DFT results

Within rev-vdW-DF2, HF(ads) → F(ads) + H(ads) on Ir(211) with 14.6 F atoms per nm² preadsorbed (simulation cell of 1.09 nm² in the surface plane) (remark: this method missed its lab check on clean surfaces' barriers; the layer has a lower arrangement that the search missed; the layer rearranges into a higher form than its reference, and a lower one may exist; only an estimate, as no saddle converged) is found to have a transition-state energy referenced to the vapor-phase reactant of 1.29 eV and a transition-state energy relative to that on the clean surface, both referenced to the gas phase of 1.25 eV.